Calculated properties

HSE06-D3(BJ)//r2SCAN+rVV10 run on amorphous SiO2 surface with a coverage of 4.1 OH/nm², etch step (*O)2Si(OH)2 + H2O(g) → (*O)Si(OH)3 + *OH (H2O breaking the Si-O back bond, with a neighbouring group of the surface as the proton's relay; once the site has reacted with 1 H2O), at the Si atom initially coordinated to four O atoms at 1.62, 1.63, 1.63 and 1.64 Å, breaking the 1.64 Å bond, 1.45 nm² supercell (remark: r2SCAN+rVV10 missed its lab check on barriers; one patch of a glass that a learned potential made; one site of one small amorphous model; the surface is metastable, as it has a lower form) finished: activation barrier relative to the adsorbed reactants = 2.36 eV, transition-state energy relative to the separated reactants = 1.63 eV, reverse activation barrier = 1.85 eV
r2SCAN+rVV10 run on clean Si(111)-2×2 with adatoms, reaction PH3(g) → PH2* + H* (dissociative adsorption; PH2 goes to the Si rest atom and H to the Si adatom) at an adatom and the nearest rest atom (bare Si and bare Si), 1.54 nm² cell (remark: this method missed its lab check on barriers; the path was followed in a higher electronic state; the surface has already gained unpaired spins) finished: activation barrier relative to the adsorbed state = 0.22 eV